Computed values

At the rSCAN level, In<sub>3</sub>W in No. 225 (remark: doubtful: it includes the strain energy of another functional's geometry) shows a formation energy of 0.92 eV/atom.
At the DFT (r2SCAN) level, KCuP in P63/mmc shows a formation energy of -0.32 eV/atom.
At the DFT (LDA) level, Ta2MoCN2 in Amm2 (remark: doubtful: it includes the strain energy of another functional's geometry) shows a formation energy of -1.06 eV/atom.
At the PET-OMAD-S (machine-learned potential) level, CV<sub>2</sub> in No. 164 shows a formation energy of -0.56 eV/atom. When CV2 (phase not stated) is measured, the formation enthalpy is -147.5 kJ/mol (298 K).
According to PET-OMat-S (machine-learned potential), CoNiSi4 in R-3m has a formation energy of -0.43 eV/atom.
At the WC level, cubic caesium potassium antimonide shows a formation energy of -0.43 eV/atom.
At the DFT (r2SCAN) level, Ag<sub>3</sub>Cu<sub>3</sub>Sn<sub>2</sub> in No. 187 shows a formation energy of 0.11 eV/atom.
At the SevenNet-l3i5 (machine-learned potential) level, MgGeP2 in R-3m shows a formation energy of -0.12 eV/atom.
According to DFT (r2SCAN), ordered W<sub>0.5</sub>Mo<sub>0.5</sub>N in No. 187 has a formation energy of -0.30 eV/atom.
At the rSCAN level, TiWRuNi in No. 216 shows a formation energy of -0.08 eV/atom.
According to PET-MAD-S 1.6 (machine-learned potential), TiHfCAs in No. 156 has a formation energy of -0.90 eV/atom.
At the SevenNet-l3i5 (machine-learned potential) level, W<sub>3</sub>Ta<sub>2</sub> in No. 166 shows a formation energy of -0.15 eV/atom.
According to DFT (PBE), RuIrCuPt in No. 99 has a formation energy of -0.03 eV/atom.
According to vdW-DF-cx, Hf<sub>2</sub>TiC<sub>3</sub> in No. 164 has a formation energy of -1.01 eV/atom.
According to PBE+D4, MgZn<sub>2</sub>S<sub>3</sub> in No. 119 has a formation energy of -1.13 eV/atom.
At the WC level, TiHfCN in P3m1 shows a formation energy of -1.39 eV/atom.